Calculated properties

Q: What does GGA-PBEsol give for Cu4S3Se [P-4m2]?
A: The E_f is -0.19 eV atom⁻¹.

Q: What does r²SCAN give for Ru4Rh2NiAl7 [C2/m] (at 3 gigapascals)?
A: The maximum distance from Ru to its first-shell neighbors is 2.978 angstrom and the relative change in volume ΔV/V0 is -1.355 %.

Q: What does HSE06 give for Nb5AlC2 [P-6m2] (at the lattice parameters of Zr5AlC2)?
A: The theoretical energy band gap is 0.00 eV.

Q: What does HSE06 give for Ga2TeSe [Ima2]?
A: The a-axis lattice constant is 6.465 angstrom, the length of lattice vector b is 7.996 angstrom, the unit cell dimension c is 8.055 angstrom, the crystal density is 5.520 g/cm³, the average nearest-neighbour interatomic distance is 2.684 angstrom and the shortest Se–neighbor distance in the first coordination shell is 2.431 angstrom.